We ran r2SCAN+SOC on TiCo2Al3 (P4/mmm) and found that its N(E) within ~0.4 eV of EF is 0.544 states/eV per atom.